1. BiSbTe3 (P2/m), interstitial boron atom, chemically ordered alloy: HSE06 (remark: a charge may not be stable; a lower state may be missing; a further charge may be stable; this method missed its lab check) highest stable defect charge state 3 e
2. Ru diffusion along the Σ7(321)[-111] STGB in fcc Rh: r²SCAN (remark: this method missed its lab check) migration barrier of the Ru_Rh–V_Rh complex in the [-111] direction 1.05 eV, migration barrier of the Ru_Rh–V_Rh complex in the [1-45] direction 1.22 eV, Ru interstitial(cy) migration barrier along [-111] 1.51 eV